DFT results

Compound	Space group	Functional	Remark	Formation enthalpy [eV/atom]
Ru6WTa	P4/mmm	HSE06	-	-0.15
ZrAg3NaSe4	P-43m	PET-OMAD-S (machine-learned potential)	-	-0.67
La2Ni3Ge	P-6m2	MACE-MPA-0 (machine-learned potential)	-	-0.52
Sn2TaTi3	P-3m1	PBEsol	-	-0.36
Al4Se3S2	C2/m	r2SCAN+SOC	-	-0.81
VTiHfSi6	Cm	vdW-DF	-	-0.12
Nb4CN3	Pm	LDA	-	-1.20
MoTiSi3C5	P3m1	LDA	-	0.06
ZrTa2AsP2	Amm2	optB88-vdW	doubtful: it includes the strain energy of another functional's geometry	-0.86
Zn2SnTe4	I-4	SevenNet-l3i5+D3(BJ) (machine-learned potential)	-	-0.28
PdGeS4	C2/m	r2SCAN+rVV10	-	-0.40
CsCaAs	P4/nmm	r2SCAN	-	-1.07
Cr2Ba2OSe2F2	I4/mmm	PBEsol	not the ground state	-2.07
Al3InN3P	P3m1	SevenNet-l3i5 (machine-learned potential)	-	-0.63
InPbSnI7	Cm	r2SCAN	-	-0.78
ScGa3O6	R-3	WC	doubtful: it includes the strain energy of another functional's geometry	-2.21
Zn4PtIr2	Cmmm	BLYP	doubtful: it includes the strain energy of another functional's geometry	-0.27
CdPbSSe	P63mc	PBEsol	-	-0.43
NbTi2Sb	P4/mmm	r2SCAN	-	-0.40
Zr2Hf	P-62m	r2SCAN+rVV10	doubtful: it includes the strain energy of another functional's geometry	0.00
CuNiZrSi2	I-4m2	PBEsol	-	-0.75
Sn2PbSiO8	C2/m	LDA	doubtful: it includes the strain energy of another functional's geometry	-1.93
Sb2Sc2Se3STe2	Cm	r2SCAN+D3(BJ)	-	-1.06
NbZnF6	P312	MS-PBEl	doubtful: a missing or small moment may come from starting with too little spin, or none	-2.52
RbLiZrF6	P312	PET-MAD-S 1.6 (machine-learned potential)	-	-3.69
CsHI2	C2/c	rVV10	-	-1.00
HfTaCSb	P-6m2	HSE06	-	-0.66
Hf2ZrAlC4	Pmmm	PBEsol	-	-0.50
GeSi11C2	R3m	PBEsol	-	0.26
Pd2Ni3Co	P2/m	SevenNet-l3i5 (machine-learned potential)	-	0.04
CaIrCuSi2	I-4m2	SOGGA11	-	-0.60
In5AlAs3Bi3	P3m1	WC	doubtful: it includes the strain energy of another functional's geometry	-0.04